Simulation summary

monoclinic IGZO (P2/m), P_O, with its cations ordered, on the O site with 2 Ga + 2 Zn neighbours at a mean 2.03 Å, net spin 1 μB at charge 0 and 0 μB at charge -1, in a metastable form at charge -1 by HSE06 + one-dimensional multiphonon theory (remark: one charge is never the lowest (negative U); such values missed their lab check badly, and real capture can be far faster) → direct non-radiative multiphonon capture cross-section for electrons at 300 K, defect initially in charge state 0 1.8e-16 cm², direct non-radiative multiphonon capture cross-section for electrons at 150 K, defect initially in charge state 0 9.8e-17 cm², direct non-radiative multiphonon capture cross-section for electrons at 450 K, defect initially in charge state 0 2.2e-16 cm², Cn (300 K, direct multiphonon capture, defect charge q = 0 before capture) 4.2e-09 cm³/s, apparent activation energy for thermally activated electron capture, from σn(T) near 300 K, capture at charge 0 0.02 eV
H-terminated Si(110) except at the reaction site, reaction SiH3CH3(g) → SiH3* + CH3* (dissociative adsorption) at two bonded surface atoms (bare Si and bare Si), 1.25 nm² cell by RPBE//r²SCAN+rVV10 (remark: not checked against measurements) → reactant adsorption energy (negative if bound) 0.11 eV, ΔE_rxn from the separated reactants to the product -1.43 eV
amorphous In-Zn mixed oxide with a molar In-to-Zn ratio of 5:1, O atom (bonded to 4 In; 3.11 Å from the defect) at an O vacancy (charge 0; the missing O was bonded to 3 In and 1 Zn; nearest metals In at 1.8 Å, Zn at 2.4 Å, In at 2.6 Å, In at 2.7 Å and In at 3.0 Å) by HSE06 on r²SCAN geometries (remark: such values missed their lab check; a learned potential made the glass; it may ionize in a larger cell) → ¹⁷O QCC (C_Q) 1.28 MHz
alpha-germanium, F_Ge, in the growth that favours it most, with chemical potentials relative to the elements of -3.29 eV for F and 0 eV for Ge by r²SCAN with HSE06 band edges (remark: an unsure finite-size correction; not checked against measurements) → defect formation energy at the valence band maximum (q = +1) 3.04 eV, defect formation energy at the valence band maximum (q = 0) 3.02 eV, defect formation energy at the valence band maximum (q = -3) 4.63 eV, midgap formation energy 3.02 eV